* WIr (space group Pnma, no. 62), (210) slab: DFT (r2SCAN) work function 4.85 eV
* WFe₂CoP₂ (space group Pmn2₁, no. 31), (110) slab: DFT (r2SCAN) work function 4.46 eV
* TaNb₂ (space group I4/mmm, no. 139), (103) slab: DFT (r2SCAN) work function 4.65 eV
* ScPtZn₂ (space group Fm3̄m, no. 225), (311) slab: DFT (r2SCAN) work function 3.93 eV
* tungsten digermanide (space group Pnma, no. 62), (103) slab: DFT (r2SCAN) work function 4.60 eV
* Mn2TiSi (space group Fm-3m), (331) surface: DFT (r2SCAN) work function 3.76 eV
* ordered Sn₀.₅Ge₀.₅ (space group P2₁/m, no. 11), (110) slab: DFT (r2SCAN) work function 4.50 eV
* Pd8Si (space group I4/mmm), (301) surface: DFT (r2SCAN) work function 5.05 eV
* Fe₂Co₃Ge (space group P3̄m1, no. 164), (011̄1) slab: DFT (r2SCAN) work function 3.99 eV
* awaruite (FeNi₃), (111) slab: DFT (r2SCAN) work function 5.05 eV
* Ba3Sn4Ge2 (space group C2/m), (20-1) surface: DFT (r2SCAN) work function 3.35 eV
* NaCdInBi₂ (space group P2/m, no. 10), (001) slab: r²SCAN+rVV10 work function 2.76 eV
* BeZnP2 (space group Cmcm), (041) surface: DFT (r2SCAN) work function 5.10 eV
* ordered CrAs₀.₅P₀.₅ (space group Pmmn, no. 59), (001) slab: DFT (r2SCAN) work function 5.40 eV
* 1T-titanium diselenide, (0001) slab: r²SCAN+D4 work function 5.52 eV
* Hf₂V₂C₃ (space group C2/m, no. 12), (201) slab: DFT (r2SCAN) work function 3.77 eV
* TaRe₂C (space group I4/mmm, no. 139), (112) slab: DFT (r2SCAN) work function 4.48 eV
* LuRu₃B₂ (space group P6/mmm, no. 191), (112̄0) slab: DFT (r2SCAN) work function 4.02 eV
* LiTaNb₂N₄ (space group Pmma, no. 51), (201) slab: DFT (r2SCAN) work function 3.14 eV
* Cu₅In₃ (space group Pmm2, no. 25), (100) slab: DFT (r2SCAN) work function 4.27 eV
* NiIrO₄ (space group Cmmm, no. 65), (010) slab: DFT (r2SCAN) work function 6.83 eV
* β-iron monoboride, (210) slab: DFT (r2SCAN) work function 5.03 eV [experimental value: FeB (Pnma): work function = 3.6 eV]
* ScSnO2 (space group R-3m), (01-12) surface: DFT (r2SCAN) work function 3.83 eV
* MoMn₄C₂ (space group C2/c, no. 15), (111̄) slab: DFT (r2SCAN) work function 4.13 eV
* Mn₃IrAl (space group P2₁2₁2₁, no. 19), (021) slab: DFT (r2SCAN) work function 3.99 eV
* CaMg₈Tc(CN₂)₁₀ (space group P3̄m1, no. 164), (011̄6) slab: DFT (r2SCAN) work function 3.96 eV
* NiPt (space group I41/amd), (101) surface: DFT (r2SCAN) work function 4.71 eV
* TaSiAs (space group P4/nmm), (001) surface: DFT (r2SCAN) work function 5.21 eV
* La₄GdO₇ (space group R3̄m, no. 166), (011̄8) slab: DFT (r2SCAN) work function 2.25 eV
* Mo₃N₂₀ (space group I4₁/amd, no. 141), (101) slab: DFT (r2SCAN) work function 4.12 eV
* Co₃Si₅ (space group R3̄m, no. 166), (101̄1) slab, non-spin-polarized: DFT (r2SCAN) work function 5.00 eV
* Ni₄Pd (space group I4/mmm, no. 139), (103) slab: r²SCAN+rVV10 work function 4.65 eV